{"compound": "m-hafnium(IV) oxide", "system": "point defect Ti_i, charge -1, spin 1/2, about C1 symmetry, nucleus: Ti with 6 O at 2.05 to 2.64 Å and 3 Hf at 2.51 to 2.79 Å, part of the defect and with the most spin", "method": "r2SCAN on HSE06 geometries", "remark": "not checked against measurements", "⁴⁷Ti quadrupolar coupling constant [MHz]": 57.3}
{"compound": "gallium mononitride", "system": "point defect Ti_Ga, charge 0, spin 1/2, about Cs symmetry, nucleus: Ti with 4 N at 1.99 to 2.04 Å, part of the defect and with the most spin", "method": "PBEsol on HSE06 geometries", "remark": "not checked against measurements", "⁴⁷Ti quadrupolar coupling constant [MHz]": 27.5}